Computed values

[r2SCAN+D3(BJ)] lanthanum scandium lutetium oxide LaSc2LuO6 (space group P3m1): volume = 12.7 Å^3/atom
[DFT-LDA] indium gallium telluride InGaTe3 (space group P2_1/m): volume = 31.3 Å^3/atom
[r2SCAN meta-GGA] ordered CaS0.75Se0.25 (space group Pm-3m): volume = 23.9 Å^3/atom
[MS1] Ti3V3C4Si2 (space group P3m1): density of states within about 0.4 eV of the Fermi energy = 0.381 states/eV per atom